Calculations on interstitial W in 4H-SiC [P63mc] (net spin 1 μB at charge +3 and 0 μB at charge +2) with DD-r²SCAN (remark: such values missed their lab check) yield a reorganization energy in charge state +3, from the optimized geometry of charge state +2 of 0.39 eV, an electron–phonon coupling strength (Huang–Rhys factor) in charge state +3, from the geometry of charge state +2 of 11, an effective harmonic phonon energy of the q = +3 potential energy curve in the +3/+2 configuration coordinate diagram of 28 meV, a reorganization energy in charge state +2, from the optimized geometry of charge state +3 of 0.43 eV, an electron–phonon coupling strength (Huang–Rhys factor) in charge state +2, from the geometry of charge state +3 of 12 and an effective harmonic phonon energy of the q = +2 potential energy curve in the +3/+2 configuration coordinate diagram of 30 meV. Calculations on an ordered monolayer of the silanetriol C8H20O3Si (O-H* + R-Si(OH)3 → O-Si(OH)2R* + H2O, R = octyl) on α-quartz SiO2(0001) with 9.7 geminal silanols per nm² (3.25 molecules per nm², 2 per cell) with BEEF-vdW on rev-vdW-DF2 geometries (remark: this kind of calculation missed its lab check; such changes were mostly too negative; the silanes aren't cross-linked) yield a Φ_coated − Φ_uncoated (step in E_vac at zero band bending) of -0.39 eV. With r²SCAN with HSE06 band edges, we obtain for Zn on Ga's site in zinc-blende GaAs [F-43m] (in the growth that favours it most, with chemical potentials relative to the elements of -0.22 eV for Zn and -0.68 eV for Ga) (remark: not checked against measurements) a charge-state -1 formation energy (EF at the VB maximum) of 0.54 eV and an E_form (EF at midgap) of -0.14 eV. Calculations on Ga on Cu's site in theta-CuAl2 [I4/mcm] with r²SCAN (remark: not checked against measurements) yield a minimum principal component of the elastic dipole tensor (positive = expansive) of 4.2 eV, a median of the three elastic dipole tensor eigenvalues (positive when the crystal tends to expand) of 4.2 eV and a P1 (elastic dipole principal values ordered P1 ≥ P2 ≥ P3, positive for dilatation of the crystal) of 6.1 eV. Calculations on interstitial H in amorphous InGaZnO4 (cooled at 3 K/ps) with HSE06 (relaxed in HSE06) (remark: a learned potential made the glass; not checked against measurements; leaves out levels buried in the valence band; some of its traps are shallow in r2SCAN, and may ionise in a larger cell) yield a standard deviation over sites of the filled Kohn-Sham defect level (charge -1, as a hydroxyl beside two trapped electrons) of 0.36 eV. With PBE0-D3(BJ), we obtain for the gas-phase reaction V(NtBu)(NEt2)3 → V(NtBu)(NEt2)2 + NEt2 a V-N bond distance to the departing ligand in the reactant complex of 1.875 Å, a total Wiberg-Mayer bond order to the leaving ligand of 0.85, a relaxed bond force constant k_relaxed for the bond that dissociates of 304 N/m, a q_Bader(LG), reactant (LG = leaving group) of -0.49 e and a non-ZPE-corrected dissociation energy to fragments in their unrelaxed geometries of 339 kJ mol⁻¹. With r²SCAN, we obtain for an O atom (bonded to 2 In and 1 Ga; 3.27 Å from the defect) at interstitial H (charge +1; as a hydroxyl; nearest metals In at 2.6 Å, Ga at 2.6 Å, In at 2.7 Å, Ga at 2.8 Å and In at 2.8 Å) in In-Ga-Zn oxide (amorphous, 2:1:1 metal atomic ratio) (remark: such values missed their lab check; a learned potential made the glass) a nuclear quadrupole coupling constant C_Q of ¹⁷O of 3.46 MHz and a quadrupolar asymmetry of 0.70. With r²SCAN+rVV10, we obtain for a c-HfO2 (100) slab in vacuum (Fm-3m, 2 cation layers) (both faces clean, not allowed to lower its symmetry) (remark: not checked against measurements; keeps its phase only while its symmetry is held; the k-mesh can miss a band edge) an electron affinity from the bulk CBM, averaged over both surfaces of 4.39 eV. Calculations on the aqueous conversion of [Ti(SO4)(H2O)5]²⁺ (pentagonal bipyramidal, singlet, ligand bound by 2 sulfuryl O) to [Ti(HSO4)(OH)(H2O)5]²⁺ (pentagonal bipyramidal, singlet, ligand bound by 1 sulfuryl O, protonated at sulfuryl O) (balanced by liquid water; ligand, in any protonation state: sulfate) with LC-ωPBE-D3(BJ)/SMD//B3LYP-D4 with no outer waters (remark: not checked against measurements) yield a standard ΔG at 25 °C of 22.6 kJ mol⁻¹. With ωB97M-V with measured sublimation enthalpies, we obtain for Mo(PF3)6(g) + 9 N2H4(g) → Mo(s) + 9 N2(g) + 6 PH3(g) + 18 HF(g) (remark: this method missed its lab check) a ΔH_rxn(298 K) of 4.44 eV. With ωB97M-V/C-PCM//B3LYP-D4, we obtain for Si–Si bond cleavage in the silicon cluster model SiH3-SiH3 by H3PO4 in water (explicit solvation by 3 extra waters, 1 molar etchant, direct channel, not via an adduct) (remark: this method missed its lab check; the change with temperature is unreliable) a log₁₀(k_TST/s⁻¹) per bond (80 °C, [etchant] = 1 M) of -8.8 and a log₁₀(k_TST/s⁻¹) per bond (160 °C, [etchant] = 1 M) of -6.4. With (RPA+rSE)@PBEsol//r²SCAN+rVV10, we obtain for the reaction 1/2 Cl2(g) → Cl(surface) on Cl-saturated Si(111) (one Cl bonded to each top Si atom) after 1.7 Cl per nm² has been adsorbed (in-plane supercell area: 1.15 nm2) (remark: r2SCAN+rVV10 missed its lab check on metals; a rebuilt layer, which a real surface needn't reach) a mean ΔE_rxn from zero up to this coverage of -0.50 eV. Calculations on gaseous CdC10H20N2S4 in the saturated vapor over solid Cd2(S2CNEt2)4 (molecular crystal, space group P21/c, 2 formula units per primitive cell) with r²SCAN-D4//rev-vdW-DF2 (remark: the same calculation in rev-vdW-DF2 missed its lab check on differences between like compounds; melting and decomposition are ignored; this method overstates metal-organics' vapor pressures, on average over tenfold) yield a yi at T_sat(1 Torr) of 1. With PBE0-D3(BJ)//ωB97X-D3(BJ), we obtain for the gas-phase ion-pair formation e⁻ + Rh(thd)(CO)2 → Rh(thd)(CO)⁻ + CO⁺ + e⁻ (thd: 2,2,6,6-tetramethyl-3,5-heptanedionato) (remark: not checked against measurements) a thermodynamic threshold (T = 0 K) of 14.72 eV. With scalar-relativistic CCSD(T), we obtain for the isolated neutral Be–Zr diatomic system (lowest-energy state found, classical scattering from the repulsive branch, as a function of c.m. collision energy) (remark: not checked against measurements) a transport cross-section σtr at E = 100 eV of 2.27 Å², a transport cross-section σtr at E = 300 eV of 1.21 Å², a transport cross-section σtr at E = 1000 eV of 0.526 Å² and a transport cross-section σtr at E = 3000 eV of 0.208 Å². With LAK on r²SCAN geometries, we obtain for a Ga atom (bonded to 4 O; 2.46 Å from the defect) at interstitial H (charge +1; as a hydroxyl; nearest metals Ga at 2.5 Å, In at 2.5 Å, In at 2.5 Å, Zn at 2.7 Å and In at 3.3 Å) in In-Ga-Zn oxide (amorphous, 4:1:1 metal atomic ratio) (remark: such values missed their lab check; a learned potential made the glass) a ⁷¹Ga quadrupolar coupling constant C_Q of 9.5 MHz. With ωB97X-D3(BJ), we obtain for the precursor complex in the gas-phase ligand metathesis of GaF3 with SiH2Cl2 giving GaHF2 and SiHCl2F (S = 0) a Ga–F distance (bond broken in the reaction) of 1.77 Å, a Ga-F Mayer bond order (bond broken by the reaction) of 0.87, a Si–H distance (bond broken in the reaction) of 1.46 Å, a Si-H Mayer bond order (bond broken by the reaction) of 0.95, a d(Ga–H) for the bond formed by the reaction of 3.57 Å and a bond order (Mayer) of the Ga–H bond formed on going from reactants to products of 0.00. Calculations on gas-phase Hf(SiH3)Cl3 fragmentation yielding HfCl3 and SiH3 with r²SCAN-D4//ωB97X-D3(BJ) (remark: not checked against measurements) yield a D_0 of 2.50 eV. With ωB97M-V//ωB97X-D3(BJ), we obtain for the gas-phase ion-pair formation e⁻ + tBuSH → tBu⁺ + SH⁻ + e⁻ (parent molecule: tert-butanethiol) (remark: not checked against measurements) a thermodynamic threshold (T = 0 K) of 7.39 eV. Calculations on O vacancy near the amorphous Y2O3/amorphous SiO2 interface (0.7 Å into the amorphous Y2O3 from interface 1, total charge +1, reaction: H in the O vacancy → the vacancy + H on a nearby anion) with r²SCAN + transition-state theory with a kT/h prefactor (remark: one path at one site in one model; the products have a lower arrangement; not checked against measurements) yield a log10 kr (s⁻¹, ZPE-corrected, T = 125 °C) of 4.4 and a log10 kr (s⁻¹, ZPE-corrected, T = 400 °C) of 8.1. With r²SCAN+rVV10, we obtain for a pseudomorphic Pd overlayer on Pt(110) a biaxial misfit strain relative to the film's own fcc (110) plane (tensile positive) of 0.9 %. Calculations on single Sn atom on freestanding monolayer h-BN with one B vacancy (at the first-order saddle point of the penetration path) with r²SCAN+rVV10 (remark: the path didn't fully converge) yield a distance of the atom from the monolayer mid-plane of 0.55 Å, a Bader charge of Sn of 1.48 e, a Hirshfeld moment on Sn of 0.62 μB, a total spin magnetic moment of 1 μB, a nearest-neighbor Sn–N distance of 1.93 Å and a sheet distortion energy (E_dist) of 1.67 eV. Calculations on a Cl atom (in AlCl; bonded to Al) of the adsorbed product of the step O-H* + O-AlMeCl* → (O)2AlCl* + CH4 (earlier: AlMe2Cl monomer binds at O-H and loses Me as CH4) on (0001)-oriented α-Al2O3 with its surface hydroxylated to 15.3 bridging OH per nm² (adsorbate coverage of 0.73 per nm²) with r²SCAN+rVV10 (remark: the product may have lower forms) yield a bond distance R(Cl–Al) of 2.15 Å and a z coordinate relative to the highest non-hydrogen atom of the slab without adsorbate of 2.7 Å. Calculations on Ni on Al's site in α-AlF3 [R-3c] with r²SCAN (remark: this charge state isn't settled) yield a Bader charge of the Ni atom in charge state 0 of 1.93 e.